DFT results

Zn3HgS4 [#38], Imm2 order / DFT (PBEsol) / energy relative to the ordered P-43m structure 8.188 meV/atom